Crystal  Symmetry  Method  Volume per atom [Å³ per atom]
TbFeC  P4₂/mmc  DFT (r2SCAN)  16
Y₂Ge₃N₄  P2₁  DFT (r2SCAN)  16
Cu₃FeRh₄O₉  P6̄m2  r2SCAN+U  12
Ti3MnFe2C  Fd-3m  DFT (r2SCAN)  13
Ag2HfIrO5  Cmc21  DFT (r2SCAN)  13
ZnScO2  P21/c  DFT (r2SCAN)  12
Li₂₀Ni₆N₉  P6̄2m  DFT (r2SCAN)  11
Sr2IrO5  Pna21  DFT (r2SCAN)  14